Simulation summary

InSbSTe2, ultrathin sheet by PBEsol -> calculated E_g (direct) 0.888 eV
Ga2AlAs3 (Imm2, #44) by GLLB-SC -> calculated E_g (direct) 1.370 eV
TiGeO4 (Pnc2, #30) by PBE -> calculated E_g (direct) 2.612 eV
GeHfO3 (Amm2, #38), at a pressure of 9 GPa by PBE0 -> calculated E_g (direct) 4.813 eV